DFT results

monoclinic Fe₂Co₃Pt₄ in C2/m by SevenNet-0 (machine-learned potential) => lowest optical phonon at the zone centre (negative if imaginary) 60.35 cm⁻¹
trigonal Ta₄V₆PbSi in P3̄m1 by PET-OMat-S (machine-learned potential) => lowest optical phonon at the zone centre (negative if imaginary) 73.03 cm⁻¹